Formula	Space group	Method	Result	experiment
AlN	Fm-3m	AM05	heat of formation -1.44 eV per atom	AlN (wurtzite, P63mc): formation enthalpy = -318.4 kJ/mol (300 K)
Ba2IrLaO6	Fm-3m, #225	PBE	volumetric mass density 7.206 g/cm^3; average nearest-neighbor distance ⟨dNN⟩ 2.233 Å; length of lattice vector a 8.648 Å; average of the 6 shortest interatomic distances from the La site 2.344 Å	-